Computed values

Compound  Space group  Method  Theoretical energy band gap [eV]
C11H12FIN4O3  P1  rVV10  2.8